DFT results

1. Ge(001)-(2×1), bare except at the reaction site, reaction Cl* + H* → HCl(g) (recombinative desorption) at facing atoms of two dimer rows (Ge-Cl and Sn-H), 2.56 nm² cell: rev-vdW-DF2//r2SCAN+rVV10 (remark: not checked against measurements) reaction energy (to the separated products) 0.97 eV, reaction energy (to the adsorbed products, before desorption) 0.66 eV, desorption energy of the gaseous product 0.31 eV